DFT results

amorphous SiO2 with a surface OH concentration of 4.1 × 10¹⁴ cm⁻², etch step (*O)2Si(OH)2 + HF(g) → (*O)SiF(OH)2 + *OH (HF breaking the Si-O back bond; once the site has reacted with 1 H2O), initial d(Si-O) = 1.61, 1.63, 1.63, 1.63 Å at the reacting Si, 1.63 Å bond broken, cell area 1.45 nm²
functional: r2SCAN+rVV10
remark: one patch of a glass that a learned potential made; one site of one small amorphous model; the surface is metastable, as it has a lower form; charges from the smooth valence density
total Bader charge of the atoms that came from the gas (with the products adsorbed): -0.17 e

β-Si3N4(0001) with 6.0 NH2 and 6.0 NH per nm², etch step (*N)2(*NH)ZrF + HF(g) → (*N)2ZrF2···*NH2 (HF adding across the Zr-N back bond (to *NH); Zr in place of the reacting Si atom; the site also has a dative bond to *NH), 1.50 nm² cell
functional: r2SCAN+rVV10
remark: charges from the smooth valence density
total Bader charge of the atoms that came from the gas (at the transition state): -0.04 e
total Bader charge of the atoms that came from the gas (with the products adsorbed): -0.27 e